crystal; space group; system; theory; theoretical widest gap in the density of states around EF [eV]; theoretical gap between the highest occupied and lowest unoccupied levels [eV]
HgZn2S2Se; P3m1; Mg substituting for Hg, 1 in 4; r2SCAN+D3(BJ)-ATM; 1.405; 1.405
CaB2H8; P42/m; Sr substituting for Ca, 1 in 4; RS-DDH; 8.035; 8.035
CaBe2N2; I4/mcm; P substituting for N, 1 in 16; DFT-PBEsol; 1.963; 1.963
SnAl4O7; Pmn21; Se substituting for O (site 4 of 4), 1 in 28; DFT-HSE06; 4.510; 4.510
thortveitite-type indium pyrosilicate; -; substitutional Li impurity at the Si site, 1 of 6 replaced; DFT-PBEsol; 1.913; 0.026
BaO12Sr3Zr4; Pm; substitutional La impurity at the Zr site (site 1 of 2), 1 of 8 replaced; r2SCAN+D3(BJ)-ATM; 3.907; 0.000
PtS2O8; C2/m; neutral Cu interstitial, 33-atom cell; r2SCAN+rVV10; 1.035; 1.035
TiVO4; P-1; -; DFT-r2SCAN; 1.758; 0.709